Calculations on CrVO4 [Cmmm] with r²SCAN (remark: doubtful) yield a magnetic moment of 0.5 μ_B/atom.
With r²SCAN, we obtain for rock-salt titanium monocarbide [Fm-3m, no. 225] (+0.5% [110] uniaxial strain) a near-Fermi-level density of states (DOS, window half-width ≈ 0.2 eV) of 0.127 states/eV per atom, a strain-induced change in total energy of 0.320 meV per atom and a uniaxial stress (tension positive) of 2.206 GPa.
Calculations on NiPd3PtFe5 [P4mm, no. 99] (-1.5% biaxial strain in (100), no Poisson relaxation) with GGA-PBEsol yield a mean NN distance of 2.560 Å, a shortest Pd–neighbor distance in the first coordination shell of 2.605 Å and a maximum distance from Pd to its first-shell neighbors of 2.645 Å.
With HSE, we obtain for Hf2AgCuK2O6 [Amm2, no. 38] an optical absorption threshold at 10 per micron of 4.397 eV, a R(589 nm) of 10.77 %, a n at 589 nm of 1.977, an optical extinction coefficient at a wavelength of 589 nm of 0.000, a n at 193 nm of 2.094 and an optical extinction coefficient at a wavelength of 193 nm of 0.683.